Simulation summary

Crystal; Symmetry; Theory; Result
Ag3Ga4; P-1; r2SCAN meta-GGA; "ε″ (interband, 0.5 eV) 95; ε″ (interband, 0.75 eV) 84; ε″ (interband, 1 eV) 67; ε″ (interband, 1.25 eV) 52; ε″ (interband, 1.5 eV) 35; ε″ (interband, 2 eV) 25"
Au2Sc7Se2; Imm2; r2SCAN meta-GGA; "ωp 2.27 eV; Fermi-surface rms average of vF 2.48 ×10⁵ m/s; ρ·λ 26.1 ×10⁻¹⁶ Ω m²; minimum plasma energy ħω_p 1.00 eV; ħω_p (max) 3.63 eV; product of bulk resistivity and mean free path (ρ0λ) along the optimal axis 10.8 ×10⁻¹⁶ Ω m²"